## ruthenium metal (P63/mmc), pair of substitutional silicon (replacing ruthenium) and interstitial nitrogen atoms, supercell of 96 sites, pair distance 3.39 Å, 3 shared host neighbours, N with 6 neighbouring Ru
r²SCAN results
change in the relaxation volume on pairing: -0.2 Å³
largest displacement of a host atom: 0.14 Å
Bader charge of Si: 0.36 e
shortest Si-Ru distance: 2.59 Å
displacement of Si off the lattice site: 0.08 Å
Bader charge of N: -1.09 e

## nickel monosilicide (Pnma), defect pair formed by two off-centre O-on-Ni substitutionals, MnP structure type, 96-site cell, pair separation 2.50 Å (site separation 2.65 Å), no common host neighbour, each O with 3 Si neighbours
r²SCAN results
change in the relaxation volume on pairing: -1.9 Å³
largest displacement of a host atom: 0.49 Å
Bader charge of O (the lower of its 2 distinct values): -1.72 e
Bader charge of O (the higher of its 2 distinct values): -1.71 e
shortest O-Si distance (the lower of its 2 distinct values): 1.74 Å
shortest O-Si distance (the higher of its 2 distinct values): 1.78 Å

## Nb (Im-3m), H-O pair (interstitial H and interstitial O), 108-site supercell, 4.08 Å apart, sharing 1 host neighbour, H beside 4 Nb, O beside 6 Nb
r²SCAN results
change in the relaxation volume on pairing: -0.2 Å³
largest displacement of a host atom: 0.40 Å
Bader charge of H: -0.70 e
shortest H-Nb distance: 1.90 Å
Bader charge of O: -1.38 e
shortest O-Nb distance: 2.05 Å

## copper (Fm-3m), pair of substitutional rhodium (replacing copper) and interstitial nitrogen atoms, supercell of 108 sites, pair distance 1.93 Å, 4 shared host neighbours, N with 5 neighbouring Cu
r²SCAN results
change in the relaxation volume on pairing: 0.3 Å³
largest displacement of a host atom: 0.16 Å
Bader charge of Rh: -0.14 e
shortest Rh-Cu distance: 2.52 Å
displacement of Rh off the lattice site: 0.11 Å
Bader charge of N: -1.12 e